Simulation summary

We ran DFT-r2SCAN on TaNi2Al3 [P4/mmm] and found that its DOS near EF (about ±0.2 eV) is 0.369 states/eV per atom, its direction-averaged ωp is 4.775 eV, its ωp (basal plane) is 4.674 eV, its c-axis unscreened plasma energy is 4.970 eV, its direction-averaged ρλ is 13.00 10⁻¹⁶ Ω m² and its bulk resistivity × MFP, basal plane is 13.79 10⁻¹⁶ Ω m².